MACE-MPA-0 (machine-learned potential) run on Al5Zn (#2) (remark: doubtful) finished: mean atomic volume = 16.3 A^3/atom
r2SCAN meta-GGA run on MgSc2HfO6 (R3) finished: static dielectric constant = 16.6
HSE06 hybrid DFT run on Rh4SrP3 (#123) finished: N(E) within ~0.2 eV of EF = 0.254 states/eV per atom
GW (G0W0 from r2SCAN) run on AlGaSeS (#156) finished: theoretical band gap Eg = 2.48 eV
r2SCAN meta-GGA run on Lu2CN2O2 (P-3m1) finished: unit cell dimension a = 3.614 Å, lattice parameter c = 8.098 Å, ρ_calc = 7.650 g/cm3, mean nearest-neighbor separation = 1.766 Å
r2SCAN meta-GGA run on Ga3InP2Sb2 (#156), biaxially strained by +3% in the (0001) plane finished: mean atomic volume = 27.1 A^3/atom
BEEF-vdW run on LaKGe2O6 (#44) (remark: without LO-TO splitting) finished: ω_max(Γ) = 713 cm⁻¹
r2SCAN meta-GGA run on V4LiCuC2 (P-6m2) finished: phonon-limited basal-plane resistivity at 300 K = 71.08 μΩ-cm, phonon-limited resistivity along the c axis at 300 K = 76.19 μΩ-cm, electron-phonon interaction constant lambda = 0.782, electronic mean free path at T = 300 K = 2.046 nm